DFT results

We ran Boltzmann equation in r2SCAN+U on manganese fluoride (Mn2F5) [P-1, no. 2] (temperature: 300) (remark: without scattering by spins) and found that its mean phonon thermal conductivity κ_ph at 300 K calculated using r2SCAN with a Hubbard U correction is 2.06 W/(m·K) and its lattice thermal conductivity along the least conductive direction at 300 K (BTE, r2SCAN+U) is 1.19 W/(m·K).
We ran Boltzmann equation in r2SCAN+U on aluminum tungsten oxide (AlWO4) [C2/m, no. 12] and found that its mean phonon thermal conductivity κ_ph at 300 K calculated using r2SCAN with a Hubbard U correction is 32.3 W/(m·K).